amorphous HfO2 with 6.7 OH per nm², carrying the product of O-H* + Ru(cymene)(chd) → O-Ru(cymene)(chd·H)*, reaction Ru(cymene)(chd·H)* + H2 → Ru(chd·H)(H2)* + cymene (with the co-reactant's H-H bond parted), 1.19 nm² cell, gas at 10 Pa by transition-state theory on optB88-vdW//r2SCAN+rVV10 (remark: not checked against measurements; a lower path may exist; a structure isn't fully relaxed; crowded by its periodic images; one patch of a glass that a learned potential made; the saddle may be that of another motion; with estimated vibrations) => log10 of the rate constant of the reaction from the adsorbed state in s⁻¹ (250 °C) 0.0
amorphous SiO2 with 4.1 OH per nm², reaction O-[C3H9Si]* + Si(OH)(OtBu)3 → O-Si(OtBu)3* + [C3H9Si]OH (Si(OH)(OtBu)3 = tris(tert-butoxy)(hydroxy)silane) at a full inhibitor layer of (dimethylamino)trimethylsilane (bound by SiMe3(NMe2) + H* → SiC3H9* + C2H7N; 2.8 per nm²), 1.45 nm² cell, gas at 10 Pa by transition-state theory on rev-vdW-DF2//r2SCAN+rVV10 (remark: not checked against measurements; from a constrained structure, not a true saddle; one patch of a glass that a learned potential made; the final products' energy is unknown; the slab has a lower form; with estimated vibrations) => log10 of the net rate per site in s⁻¹, ignoring competing reactions (150 °C) -39.5, log10 of the net rate per site in s⁻¹, ignoring competing reactions (250 °C) -32.6, log10 of the net rate per site in s⁻¹, ignoring competing reactions (350 °C) -27.9
bare W(110), full inhibitor layer of (tert-butyl)(dimethylamino)dimethylsilane (bound by SiMe2(tBu)(NMe2) → SiC8H20N* + ½ H2), 1.48 nm² cell, 2.0 molecules per nm² by r2SCAN+rVV10 (remark: its electronic state is in doubt) => work function 3.08 eV
bare TiN(100), reaction Ru(tmm)(CO)3 → Ru(tmm)(CO)2* + CO* (Ru(tmm)(CO)3 = tricarbonyl(trimethylenemethane)ruthenium) at a full inhibitor layer of acetone (bound by acetone → C3H5O* + ½ H2; 3.4 per nm²), 1.78 nm² cell, gas at 10 Pa by transition-state theory on optB88-vdW//r2SCAN+rVV10 (remark: not checked against measurements; from a constrained structure, not a true saddle; its electronic state is in doubt; other bonds change too; with estimated vibrations) => log10 of the reverse rate constant in s⁻¹ (250 °C) 6.8